Calculated properties

At the DFT-r2SCAN level, vacancy-assisted diffusion of substitutional Mg on La sites in hexagonal La2O3 (path: the lowest for long-range travel within one plane, charge -4) (remark: the pair may not be bound; not checked against measurements) shows a migration barrier of 1.45 eV.
At the optB86b-vdW on r2SCAN geometries level, W migration by the vacancy mechanism in RuAl (Pm-3m) (on Al's site, paired with a vacancy of Al) (remark: not checked against measurements; activation energies built on it missed their lab check) shows a 3D migration barrier of 4.26 eV and an E_saddle,max (solute hops) − E_min (solute–vacancy pair) of 4.26 eV.
According to DFT-PBEsol, a Vac_Si center in niobium silicide NbSi2 (No. 180) (remark: the same calculation in r2SCAN missed its lab check on diffusion in compounds) has an in-plane migration energy E_m (⊥ c) of 0.52 eV, a Q⊥c (formation plus migration), stoichiometric crystal at 300 °C of 3.02 eV, an activation energy for migration along [001] of 0.84 eV and an activation energy for diffusion along c (formation + migration), stoichiometric crystal at 300 °C of 3.34 eV.
At the DFT-PBEsol level, Ca migration by the interstitial mechanism in 3C-SiC (F-43m) (path: the lowest for long-range travel, charge +2) (remark: not checked against measurements) shows a migration barrier of 1.30 eV.